Simulation summary

Crystal & Space group & Case & Functional & Remark & Result \\
\hline
CaCN₂ (calcium cyanamide) & R-3m & (0001) plane strained biaxially by -1% & SevenNet-0 (machine-learned potential) & - & E(ε) − E(0) 1.006 meV per atom; average in-plane stress (σxx + σyy)/2 (tensile > 0) -1.091 GPa \\
ScSbSeTe2 & - & sheet, -1% uniaxial strain along a shortest lattice vector & GGA-PBE & doubtful: the k-points may have missed a band edge, or a crossing of bands & VBM depth below vacuum 5.76 eV \\